Computed values

formula  system  method  remark  result
bare Ru(0001)  C atom (in C10H9Ru; bonded to H and 2 C, and to 2 Ru of the surface; one of 2 alike) of reacted RuCp2 (split into C10H9Ru (on Ru) and H (on Ru)), coverage 0.99 per nm²  PBEsol ΔSCF on r2SCAN+rVV10 geometries  its lab check passed, but had no case like this; other products may be lower  C 1s core-level binding energy relative to EF (calibrated against one experimental peak) 284.72 eV
a-SiO2 functionalized with OH at 4.1 groups/nm²  C atom (in CH3; bonded to 3 H, and to Si of the surface) of reacted AlMe2(OiPr) (split into C4H10AlO (on O) and CH3 (on Si)), adsorbed at an areal density of 0.69/nm²  r2SCAN ΔSCF on r2SCAN+rVV10 geometries  its lab check passed, but had no case like this; one small patch, and a learned potential made the glass; the surface is metastable, as it has a lower form; other products may be lower  C 1s core-electron binding energy (CEBE) from the adsorbate-free substrate's vacuum level on a scale anchored to one measured line 290.16 eV
bare α-Al2O3(0001)  C atom (bonded to 3 H and C, and to Al of the surface) of intact adsorbed GaEt3, coverage 0.73 per nm²  r2SCAN ΔSCF on r2SCAN+rVV10 geometries  its lab check passed, but had no case like this; at best metastable, as a reacted form is lower  C 1s core-electron binding energy (CEBE) from the adsorbate-free substrate's vacuum level on a scale anchored to one measured line 290.78 eV